Calculated properties

F8 K1 Sn2 V1 (space group P-1) / r2SCAN+U+rVV10 / minimum V–F interatomic distance 1.89 Å / minimum Sn–F interatomic distance 2.11 Å / minimum K–F interatomic distance 2.58 Å
KFeAlF6 (space group C2/c) / r2SCAN+U / minimum Al–F interatomic distance 1.81 Å / minimum Fe–F interatomic distance 2.07 Å / minimum K–F interatomic distance 2.65 Å
C6H4N2O5 (space group P212121) / r2SCAN+rVV10 / minimum H–O interatomic distance 1.02 Å / minimum C–H interatomic distance 1.08 Å / minimum C–O interatomic distance 1.21 Å / minimum O–N interatomic distance 1.23 Å / minimum C–N interatomic distance 1.35 Å
Ca3Cu2Al7 (space group R-3m) / r2SCAN / minimum Cu–Al interatomic distance 2.52 Å / smallest aluminum–aluminum separation d_min 2.75 Å / minimum Ca–Cu interatomic distance 3.20 Å / minimum Ca–Al interatomic distance 3.26 Å
Br5 Cu1 K1 Y1 (space group C2/c) / r2SCAN+rVV10 / minimum Cu–Br interatomic distance 2.43 Å / minimum Y–Br interatomic distance 2.78 Å / minimum K–Br interatomic distance 3.20 Å
Br8 Ga2 Mg3 (space group C2/m) / r2SCAN+rVV10 / minimum Mg–Br interatomic distance 2.64 Å / minimum Ga–Br interatomic distance 2.96 Å
Au4 Ca1 Sr3 (space group Im-3m) / r2SCAN / minimum Ca–Au interatomic distance 3.26 Å / minimum Sr–Au interatomic distance 3.26 Å
I4 K1 Y1 (space group C2/m) / r2SCAN+rVV10 / minimum Y–I interatomic distance 2.98 Å / minimum K–I interatomic distance 3.46 Å
SrTa2O6 (space group P-31m) / r2SCAN / minimum Ta–O interatomic distance 1.99 Å / minimum Sr–O interatomic distance 2.56 Å
Hf1 Ni1 O6 Sr2 (space group Fm-3m) / r2SCAN+U / minimum Ni–O interatomic distance 1.87 Å / minimum Hf–O interatomic distance 2.04 Å / minimum Sr–O interatomic distance 2.77 Å
Ni5 Sb2 (space group C2/m) / r2SCAN / smallest nickel–nickel separation d_min 2.55 Å / minimum Ni–Sb interatomic distance 2.55 Å
La4 P1 Se1 Te2 (space group P2/m) / r2SCAN+rVV10 / minimum La–P interatomic distance 2.95 Å / minimum La–Se interatomic distance 3.04 Å / minimum La–Te interatomic distance 3.23 Å
Co1 Mn2 S4 (space group C2/m) / r2SCAN / minimum Co–S interatomic distance 2.35 Å / minimum Mn–S interatomic distance 2.39 Å
NaLi2Tl3Br6 (space group C2/m) / r2SCAN+rVV10 / minimum Li–Br interatomic distance 2.72 Å / minimum Na–Br interatomic distance 2.91 Å / minimum Tl–Br interatomic distance 3.18 Å
C2 S1 Se2 Y6 (space group C2/m) / r2SCAN / minimum Y–C interatomic distance 2.51 Å / minimum Y–S interatomic distance 2.73 Å / minimum Y–Se interatomic distance 2.84 Å
RbK2GaAs2 (space group Ibam) / r2SCAN+rVV10 / minimum Ga–As interatomic distance 2.55 Å / minimum K–As interatomic distance 3.22 Å / smallest rubidium–rubidium separation d_min 3.39 Å